Calculated properties

r²SCAN+rVV10 run on C14H8Cl5O3PS (space group P-1, #2) finished: distance to the next valence band = 0.00 eV
DFT-r2SCAN run on HgP2H4 (space group Cc, #9) finished: distance to the next valence band = 0.05 eV
r²SCAN+rVV10 run on MgNaKTe2 (space group I-4m2, #119) finished: distance to the next valence band = 0.23 eV
r²SCAN+rVV10 run on Pb2Cs2TeSe2 (space group C2/m, #12) finished: distance to the next valence band = 0.50 eV
r²SCAN+rVV10 run on Ba6Rh2AsBr3 (space group C2/m) finished: distance to the next valence band = 0.26 eV
r²SCAN+rVV10 run on ZrCr2O8 (space group P-3m1, #164) finished: distance to the next valence band = 0.00 eV
r²SCAN+rVV10 run on C9H16O5 (space group P21) finished: distance to the next valence band = 0.00 eV
r²SCAN+rVV10 run on C18H17FN2O (space group P-1, #2) finished: distance to the next valence band = 0.17 eV
DFT-r2SCAN run on Li3Ta7O19 (space group P63/m) finished: distance to the next valence band = 0.00 eV
DFT-r2SCAN run on ScBi2NaO6 (space group R3, #146) finished: distance to the next valence band = 1.21 eV
r²SCAN+rVV10 run on NbFr2OCl5 (space group I4mm, #107) finished: distance to the next valence band = 0.00 eV
r²SCAN+rVV10 run on NaNdSe2 (space group R-3m) finished: distance to the next valence band = 0.00 eV
DFT-r2SCAN run on AlLuO3 (space group Imma, #74) finished: distance to the next valence band = 0.16 eV
r²SCAN+rVV10 run on Ca6Bi3P (space group C2/m) finished: distance to the next valence band = 0.00 eV
r²SCAN+rVV10 run on K2HgBr2Cl2 (space group Pbam) finished: distance to the next valence band = 0.00 eV
DFT-r2SCAN run on Ce2Te7O17Br2 (space group P2/c, #13) finished: distance to the next valence band = 0.00 eV
DFT-r2SCAN run on UBaSi2O8 (space group Cmcm, #63) finished: distance to the next valence band = 0.00 eV
r²SCAN+rVV10 run on ZrB4H16 (space group P-43m, #215) finished: distance to the next valence band = 0.37 eV
r²SCAN+rVV10 run on C14H10N2O2 (space group P-1, #2) finished: distance to the next valence band = 0.32 eV
r²SCAN+rVV10 run on SnCs2O2 (space group P212121, #19) finished: distance to the next valence band = 0.13 eV
r²SCAN+rVV10 run on C12H12N6O2 (space group P21/c) finished: distance to the next valence band = 0.00 eV
DFT-r2SCAN run on Hf3GeO8 (space group P-43m, #215) finished: distance to the next valence band = 0.00 eV
r²SCAN+rVV10 run on C4H6N4O2 (space group Cmcm, #63) finished: distance to the next valence band = 0.07 eV
r²SCAN+rVV10 run on CuFrCl6 (space group P-1, #2) finished: distance to the next valence band = 0.40 eV